Computed values

(10-10) cleavage with Sb replacing N atoms at the fracture plane in Al1 N1 (#186) (WZ phase, Sb coverage of the plane 1.62 nm⁻² = 1 per 4 primitive surface cells, cell charge q = 0, interlayer distance at the cut 1.79 Å, both surfaces Al–N terminated) was studied in r2SCAN (remark: not checked against measurements; may depend on the slab's thickness), where its change in relaxed ideal work of fracture per Sb atom (energy at the new surface minus that in the bulk, negative if embrittling) equals -6.85 eV, its relaxed (W_sep − W_sep,pure)/W_sep,pure equals -36.7 % and its relaxed cleavage energy (sum over both faces) equals 3.07 J m⁻².